Computed values

Calculations on neutral interstitial Al (Alᵢ) in 2H-AlN (36-atom cell) with optB88-vdW (remark: doubtful: the moment doesn't fit the electron count, so bands are partly filled on this k-mesh) yield a total spin moment ms of the cell of 0.704 μ_B and a maximum local spin moment of 0.111 μ_B.